{"formula": "triclinic C9H14F5PSe", "sg": "P-1", "xc": "r2SCAN+rVV10", "electrons per atom (filled shells, Se 4p)": 4.6, "band centre from the valence band top (filled shells, Se 4p) [eV]": -0.77, "electrons per atom (filled shells, F 2p)": 5.1, "band centre from the valence band top (filled shells, F 2p) [eV]": -6.82}
{"formula": "NaGaGe2O6", "sg": "C2/c", "xc": "DFT-r2SCAN", "elastic constant (C46) [GPa]": 14.6}